Calculated properties

| compound | system | theory | remark | energy per unit area to cleave the CoAl just behind its interfacial layer [J/m²] |
|---|---|---|---|---|
| coincidence interface of CoAl(110) with Si-terminated 3C-SiC(111) | matched at 8:11 surface cells, rotated by 12.4°, SiC strained by 3.1% and -3.3% | r2SCAN+rVV10 | not checked against measurements; an idealized interface; the interface was relaxed in a higher electronic state; its electronic or magnetic state is unsure | 4.40 |